Simulation summary

aminated (001) surface of monoclinic HfO2 with bridging NH2 and OH densities of 3.8 and 3.8 nm⁻², respectively, reaction O-H* + MoO2Cl2 → O-MoO2Cl* + HCl, 1.06 nm² periodic slab, gas held at 10 Pa by transition-state theory on HSE06-D3(BJ)//r2SCAN+rVV10 (remark: r2SCAN+rVV10 missed its lab check on sticking probabilities; a lower path may exist; the products lie above the transition state; the saddle may be that of another motion; the slab has a lower form; with estimated vibrations) -> log10 k_fwd (k_fwd in s⁻¹, adsorbed reactant) at 250 °C 0.2
clean W(110) surface, H2O adsorbed on a full inhibitor layer of trimethoxy(phenyl)silane (bound by SiPh(OMe)3 → SiC9H13O3* + ½ H2; 1.3 per nm²), 1.48 nm² periodic slab, gas held at 10 Pa by transition-state theory on r2SCAN+rVV10 (remark: this method missed its lab check on layers' densities and losses; includes a rearrangement of the surface; some of the layer's molecules broke further as it was packed) -> log10(equilibrium coverage) of the molecularly adsorbed species at 250 °C, as a fraction of sites and with reactions neglected -3.7